Computed values

- Cd3Hg3S4Te2 (P3m1), neutral Hg vacancy (site 3 of 3), 48-atom cell, from the pure elements: AM05 (remark: doubtful: it includes the strain energy of another functional's geometry) E_f 1.04 eV
- Ti2CGe (R-3m), neutral Ge-on-Ti antisite defect, 28-atom cell, from the pure elements: PET-OMAD-S (machine-learned potential) E_f 3.70 eV
- VMo7 (R-3m), neutral vanadium vacancy defect, 32-atom cell, V-rich: PBEsol E_f 3.67 eV
- NbMo2Si6 (C222), neutral Si vacancy defect (next to 4 Mo, 1 Nb and 5 Si), 36-atom cell, from the pure elements: MACE-MPA-0 (machine-learned potential) E_f 1.51 eV
- GeSi6C6Sn (Cm), neutral C vacancy defect (site 4 of 6), 28-atom cell, from the pure elements: MS-B86bl (remark: doubtful: it includes the strain energy of another functional's geometry) E_f 3.87 eV
- Sr2Bi2O2Te3 (C2/m), neutral Bi-on-Sr antisite defect, 27-atom cell, from the pure elements: PBEsol E_f 4.39 eV
- Ag8CuIn3 (P3m1), neutral Ag vacancy defect (site 6 of 8), 48-atom cell, from the pure elements: LDA (remark: doubtful: it includes the strain energy of another functional's geometry) E_f 0.79 eV
- YTi2Fe9 (R-3m), neutral Fe vacancy defect (10-fold site), 36-atom cell, from the pure elements: r2SCAN (remark: doubtful: a label or description may not fit the structure that was computed) E_f 2.51 eV
- Pd2In (C2/m), neutral Pd vacancy defect (next to 5 In and 7 Pd), 36-atom cell, Pd-rich: r2SCAN E_f 1.18 eV
- HgZn5S6 (P3m1), neutral Zn vacancy (site 1 of 5), 36-atom cell, from the pure elements: r2SCAN E_f 4.55 eV
- In2Ga3BAs6 (Pmm2), neutral In vacancy defect (site 1 of 2), 24-atom cell, from the pure elements: r2SCAN E_f 2.80 eV
- Y2Sc4InN7 (Imm2), neutral In-on-Y antisite defect (site 2 of 2), 28-atom cell, from the pure elements: PBEsol E_f 3.88 eV